{"formula": "TiO2-II", "case": "Ba replacing Ti, 1/16 substitution", "xc": "r2SCAN+D3(BJ)-ATM", "substitution energy [eV]": 6.7}
{"formula": "Ti4N2PSb", "sg": "P-6m2, No. 187", "case": "Se replacing P, 1/4 substitution", "xc": "r2SCAN+rVV10", "substitution energy [eV]": -0.1}
{"formula": "MoGeSi", "sg": "P4/mmm, No. 123", "case": "Mn replacing Mo (next to 8 Ge and 2 Si), 1/8 substitution", "xc": "DFT-r2SCAN", "density of states within about 0.4 eV of the Fermi level [states/eV per atom]": 0.182, "spin polarisation near the Fermi level [%]": 7.64, "net spin moment of the cell [μB]": 1.073, "largest spin moment on one atom [μB]": 1.955}
{"formula": "Sn2Ru", "sg": "I4/mcm, No. 140", "case": "As replacing Sn, 1/16 substitution", "xc": "DFT-r2SCAN", "lattice constant a [Å]": 6.340, "lattice constant c [Å]": 5.771, "mean distance from the doped site to its 15 nearest neighbours [Å]": 3.196, "change in volume per atom [%]": -1.263}
{"formula": "AuCa2O2Br", "sg": "R-3m, No. 166", "xc": "DFT (LDA)", "remark": "doubtful: it includes the strain energy of another functional's geometry", "formation energy [eV per atom]": -2.3}
{"formula": "TlSe-type InGaTe2", "sg": "I4/mcm", "case": "Ta substituting for In, 1 in 8", "xc": "SevenNet-l3i5 (machine-learned potential)", "remark": "doubtful: the cell's symmetry or starting geometry may have kept it from a lower structure", "substitution energy [eV]": 2.7}
{"formula": "CuNi2Te2S4", "sg": "Cm, No. 8", "xc": "SG4", "remark": "doubtful: it includes the strain energy of another functional's geometry", "energy of mixing from Ni2CuTe6 and Ni2CuS6 in the C2/m structure [meV/atom]": 28.52}
{"formula": "ZrCaP2(11-20) surface", "sg": "R3m, No. 160", "case": "5.7 Å thick film", "xc": "DFT-r2SCAN", "mean distance to the nearest neighbour [Å]": 2.605, "distance between the film's outermost nuclei [Å]": 4.013, "shortest distance between two atoms [Å]": 2.491}
{"formula": "Fe4Co3PtNi2", "sg": "P4mm", "case": "(110) surface, 4.0 Å film", "xc": "DFT-PBEsol", "mean distance to the nearest neighbour [Å]": 2.339, "distance between the film's outermost nuclei [Å]": 2.155, "shortest distance between two atoms [Å]": 2.304}
{"formula": "RuSrP", "sg": "P4/nmm, No. 129", "case": "neutral interstitial Ru, supercell size: 24 atoms", "xc": "HSEsol", "density of states within about 0.4 eV of the Fermi level [states/eV per atom]": 0.415}
{"formula": "Mo3Ti(010) surface", "sg": "Cmmm, No. 65", "case": "9.0 Å thick film", "xc": "DFT-r2SCAN", "remark": "doubtful", "density of states within about 0.2 eV of the Fermi level [states/eV per atom]": 1.077}
{"formula": "AuCaSrN(110) surface", "sg": "Cmcm, No. 63", "case": "10.8 Å thick film", "xc": "DFT (LDA)", "electron affinity [eV]": 2.7}
{"formula": "InAuSc", "sg": "P-6m2, No. 187", "xc": "HISS", "density of states within about 0.2 eV of the Fermi level [states/eV per atom]": 0.498, "mean Fermi velocity [10⁵ m/s]": 5.844}
{"formula": "triclinic CuWO4", "sg": "P-1", "case": "Bi substituting for W, 1 in 4", "xc": "DFT-PBEsol", "remark": "not the ground state; doubtful: the moment doesn't fit the electron count, so bands are partly filled on this k-mesh", "density of states within about 0.4 eV of the Fermi level [states/eV per atom]": 0.318, "spin polarisation near the Fermi level [%]": -19.61, "net spin moment of the cell [μB]": 2.818, "largest spin moment on one atom [μB]": 0.631}
{"formula": "Cr5V4(110) surface", "sg": "I4/mmm, No. 139", "case": "12.2 Å thick film", "xc": "mBEEF", "density of states within about 0.2 eV of the Fermi level [states/eV per atom]": 0.877}
{"formula": "In2Ag2Ba(100) surface", "sg": "P4/nmm, No. 129", "case": "9.5 Å thick film", "xc": "DFT-r2SCAN", "remark": "doubtful: the cells may differ in a second way, such as a distortion that only some of them made, so their differences needn't come from the stated change", "surface energy [J/m²]": 0.7}